rhombohedral YHfAs₂ [R-3m, no. 166] by r²SCAN => Y 4d PDOS at EF (states/eV/Y atom) 0.39, Hf 5d PDOS at EF (states/eV/Hf atom) 0.83, As 4s PDOS at EF (states/eV/As atom) 0.007, As 4p PDOS at EF (states/eV/As atom) 0.11